With ωB97M-V//ωB97X-D3(BJ), we obtain for the gas-phase dissociative ionization e⁻ + MoOCl(OiPr) → MoOCl + OiPr⁺ (rearranged) + 2 e⁻ (remark: not checked against measurements) a thermodynamic threshold (T = 0 K) of 9.75 eV.

Calculations on the reaction [C5HF6O2]* + HfCl4 → Cl* + [C5HF6O2]HfCl3 at a full inhibitor layer of hexafluoroacetylacetone (enol) (bound by Hhfac + NH2* → C5HO2F6* + NH3; 1.7 per nm²) on amorphous Si3N4 with 4.3 NH2 and 4.3 NH per 100 Å² of surface (1.16 nm² cell, gas at 10 Pa) with transition-state theory on optB88-vdW//r2SCAN+rVV10 (remark: not checked against measurements; its edge-sharing tetrahedra may be unusually reactive; one patch of a glass that a learned potential made; the slab has a lower form; with estimated vibrations) yield a log10(r_net / s⁻¹) per site at 150 °C, competing reactions neglected of -10.4, a log10(r_net / s⁻¹) per site at 250 °C, competing reactions neglected of -8.6 and a log10(r_net / s⁻¹) per site at 350 °C, competing reactions neglected of -7.3.

Calculations on the gas-phase dissociative ionization e⁻ + FeO(OH)2 → Fe(OH)2⁺ + O + 2 e⁻ with B2GP-PLYP-D3(BJ)//ωB97X-D3(BJ) (remark: not checked against measurements; the double hybrid and the other functionals disagree; spin-contaminated) yield a thermodynamic threshold (T = 0 K) of 10.95 eV.

Calculations on an O atom (bonded to 1 In and 2 Ga; 3.49 Å from the defect) at interstitial H (charge +1; as a hydroxyl; nearest metals Ga at 2.6 Å, In at 2.8 Å, Ga at 2.9 Å, Zn at 3.0 Å and Zn at 3.4 Å) in amorphous InGaZnO4 with a low mass density of 4.75 g cm⁻³ with r2SCAN (remark: such values missed their lab check; a learned potential made the glass) yield a ¹⁷O C_Q of 4.86 MHz and a η (EFG) of 0.02.

Calculations on the reaction Mo(CH3NCH2)(N(CH3)2)* → Mo(N(CH3)2)* + CH3NCH2* on Mo(110) with harmonic transition-state theory on rev-vdW-DF2 (remark: this method missed its lab check on barriers) yield a lg(k_fwd/s⁻¹) at 200 °C of 2.6, a lg(k_fwd/s⁻¹) at 300 °C of 4.5, a lg(k_fwd/s⁻¹) at 400 °C of 5.8 and a lg(k_rev/s⁻¹) at 300 °C, site-normalised, unit coverages of 8.6.

With ωB97X-D3(BJ), we obtain for gaseous TiCl2(NMe2)⁻ (triplet, anion of: dichloro(dimethylamido)titanium) a centre-to-ligand Ti–Cl distance of 2.372 Å, a Ti–N interatomic distance of 1.976 Å, a bond angle ∠(Cl–Ti–Cl) of 118 degrees and a ∠Cl–Ti–N of 121 degrees.

Calculations on the gas-phase dissociative ionization e⁻ + SiHEt → SiEt⁺ + H + 2 e⁻ with r2SCAN-D4//ωB97X-D3(BJ) (remark: not checked against measurements) yield a thermodynamic threshold (T = 0 K) of 9.98 eV.

Calculations on the reaction Ti(CH3CH(CH2)CH3)(CH3)Cl2* + H* → Ti(CH3)Cl2* + CH3CH(CH3)CH3* on Al-terminated γ-TiAl(110) with r2SCAN+rVV10//rev-vdW-DF2 (remark: this method puts whole depositions too far uphill; the energy of spin polarization is rev-vdW-DF2's; the slab's lower magnetic state isn't used) yield an energy change of the surface reaction, each species adsorbed on its own of 0.17 eV.